Calculated properties

| crystal | method | remark | result |
|---|---|---|---|
| Fm-3m NiSi2(110) on Fm-3m RbI(100) | r²SCAN+rVV10 with HSE06 band edges | this method failed a lab check: a barrier's change between two metals on one substrate | electron barrier 2.36 eV; hole barrier 2.24 eV |
| Fm-3m Au(111) on I-42d CuAlSe2(101), fit 3 | r²SCAN+rVV10 with HSE06 band edges | this method failed a lab check: a barrier's change between two metals on one substrate | electron barrier 1.28 eV; hole barrier 1.03 eV |
| In(101)/Li3PO4(110) interface | r²SCAN+rVV10 with HSE06 band edges | - | electron barrier 4.18 eV |
| ZrS(001) (P4/nmm) contact on RbSmSe2(11-20) (R-3m) | r²SCAN+rVV10 with HSE06 band edges | this method failed a lab check: a barrier's change between two metals on one substrate; 4f levels left out | electron barrier 0.661 eV; hole barrier 1.85 eV |
| Pm-3m Ni3Si(100) on Pm-3m SrTiO3(100) | r²SCAN+rVV10 with HSE06 band edges | this method failed a lab check: a barrier's change between two metals on one substrate | electron barrier 0.435 eV; hole barrier 2.90 eV |
| Mo2GaC(0001) (P63/mmc) contact on LaYO3(110) (Pnma) | r²SCAN+rVV10 with HSE06 band edges | this method failed a lab check: a barrier's change between two metals on one substrate | electron barrier 3.03 eV; hole barrier 3.33 eV |
| Fm-3m Au(100) on P42/mbc PdSe(001) | r²SCAN+rVV10 with HSE06 band edges | this method failed a lab check: a barrier's change between two metals on one substrate | electron barrier 0.206 eV; hole barrier 0.702 eV |
| Ho deposited on Cd2SeTe(001) | r²SCAN with HSE06 band edges | this method failed a lab check: a barrier's change between two contacts on one III–V crystal; this method failed a lab check: a barrier's change between two nitrides or other such compounds on Si or Ge; 4f levels left out | electron barrier -0.409 eV; hole barrier 1.51 eV |
| TiN(100) (Fm-3m) contact on GdTaO4(010) (P2/c) | r²SCAN+rVV10 with HSE06 band edges | this method failed a lab check: a barrier's change between two metals on one substrate; 4f levels left out | electron barrier 0.465 eV; hole barrier 5.14 eV |
| YAg(110) (Pm-3m) contact on LaYO3(001) (Pnma) | r²SCAN+rVV10 with HSE06 band edges | this method failed a lab check: a barrier's change between two metals on one substrate | electron barrier 1.97 eV; hole barrier 4.39 eV |
| Fm-3m Ag(100) on I4/mmm OsAl2(001) | r²SCAN+rVV10 with HSE06 band edges | this method failed a lab check: a barrier's change between two metals on one substrate | electron barrier 0.319 eV; hole barrier 0.716 eV |
| Co2MnGa(100) (Fm-3m) contact on Al2O3(100) (C2/m) | r²SCAN+rVV10 with HSE06 band edges | this method failed a lab check: a barrier's change between two metals on one substrate | electron barrier 2.00 eV; hole barrier 4.64 eV |